First-principles data

At the ωB97M-V//ωB97X-D3(BJ) level, the pre-reaction adduct of MoO2Br2 and Si(NH2)4 on the gas-phase pathway to MoO(OSi(NH2)3)(NH2)Br2 (singlet; second reactant: a molecular model of an amino group; surface modeled: silicon nitride) (remark: not checked against measurements) shows a relative enthalpy at 298 K (vs. separated reactants) of -110.1 kJ mol⁻¹.
At the r2SCAN level, an O atom (bonded to 3 In and 1 Zn; 3.80 Å from the defect) at an O vacancy (charge +2; the missing O was bonded to 3 In and 1 Zn; nearest metals In at 1.8 Å, Zn at 2.2 Å, In at 2.4 Å, In at 2.6 Å and Zn at 3.3 Å) in amorphous InGaZnO4 (cooled at 270 K/ps) (remark: such values missed their lab check; a learned potential made the glass; includes a lasting rearrangement of the glass) shows an electric quadrupole coupling constant C_Q of the O-17 nucleus of 2.08 MHz and an asymmetry parameter η of the electric field gradient tensor of 0.75.